ion-pair production in the gas phase (e + SiFI₂ → SiFI⁺ + I⁻ + e); ωB97M-V//ωB97X-D3(BJ) (remark: not checked against measurements); thermochemical threshold Eth(0 K) 7.74 eV
bare Co(0001), reaction Zr(NMe2)4 → C8H23N4Zr* + H* (by C-H scission; Zr(NMe2)4 = tetrakis(dimethylamido)zirconium), 0.84 nm² cell; r2SCAN+rVV10 (remark: this method missed its lab check on barriers; crowded by its periodic images); surface reaction barrier starting from the adsorbed state 0.63 eV; ETS relative to the separated reactants -2.13 eV
clean Mo(110), C atom (bonded to H and 2 C, and to 2 Mo of the surface; one of 2 alike) of intact adsorbed pyrrole, surface coverage 0.89 nm⁻²; PBEsol ΔSCF on r2SCAN+rVV10 geometries (remark: its lab check passed, but had no case like this); EB(C 1s) (EF = 0, calibrated to one experimental line) 284.43 eV
clean AlN (112̄0) facet, reaction In (adatom) + Al (top layer) → In (top layer) + Al (adatom) (an adatom's exchange into the top layer), lateral cell area of 1.07 nm²; transition-state theory on RPBE//r2SCAN+rVV10 (remark: not checked against measurements); log10 of the rate constant in s⁻¹ from an intermediate at 1100 °C 1.1; log10 of the rate constant in s⁻¹ from an intermediate at 1350 °C 3.0; log10 of the rate constant in s⁻¹ from an intermediate at 1600 °C 4.3
polar orthorhombic (Pca21) Hf0.5Zr0.5O2 with Al on 12.5% of the cation sites and Ta on 12.5% of the cation sites, stress-free, one quasi-random Hf12Zr12Al4Ta4O64 cell; r2SCAN+rVV10; mean atomic charge of Al from Bader analysis 2.60 e; mean atomic charge of Hf from Bader analysis 2.73 e; mean atomic charge of Zr from Bader analysis 2.69 e; mean atomic charge of Ta from Bader analysis 3.03 e; mean atomic charge of O from Bader analysis -1.37 e
aqueous conversion of [In(NO3)3(H2O)3] (octahedral, singlet, ligand bound by 3 O) to [In(NO3)3(H2O)4] (capped trigonal prismatic, singlet, ligand bound by 3 O), balanced by liquid water; ligand, in any protonation state: nitrate; LC-ωPBE-D3(BJ)/SMD//B3LYP-D4 with no outer waters (remark: not checked against measurements); change in standard Gibbs free energy at 25 °C 29.4 kJ/mol
beta-silicon nitride (#176), Y incorporated on the Si sublattice, charge 0, spin 1/2, about Cs symmetry, nucleus: Si with 4 N at 1.71 to 1.75 Å, 1.73 Å from the atom with the most spin; HSE (remark: the isotropic part lacks core polarization); isotropic HFCC of ²⁹Si 26.4 MHz; b(²⁹Si) (A∥ = a + 2b) -0.26 MHz
hydroxylated α-Al₂O₃(0001) surface with 15.3 bridging OH groups per nm², O atom (bonded to C and Hf; accepting an H bond from O; one of 3 alike) of intact adsorbed Hf(OMe)4, surface coverage 0.73 nm⁻²; HSE06 ΔSCF on r2SCAN+rVV10 geometries (remark: not checked against measurements); O 1s BE shift (ref. O bound to C and Hf in Hf(OMe)4 vapor) -1.86 eV